r2SCAN+rVV10//rev-vdW-DF2 run on decomposition of adsorbed Ru(CO)4 to adsorbed Ru(CO)3 and adsorbed CO on the Ru(0001) surface (remark: this method puts whole depositions too far uphill) finished: ΔEr (each adsorbed species calculated separately) = -0.46 eV
rev-vdW-DF2 run on H-transfer step from adsorbed CH3CHO to the Mo(110) surface, CH3CHO* → CH3CO* + H* (remark: not checked against measurements) finished: ΔEr (each adsorbed species calculated separately) = -0.57 eV